Within HSE06@PBE, ZrHfO4 (space group C2/m) is found to have a calculated E_g of 5.5 eV.
Na3ScF2Br4 (space group I4/mmm) was studied in HSE03, where its calculated E_g equals 4.7 eV.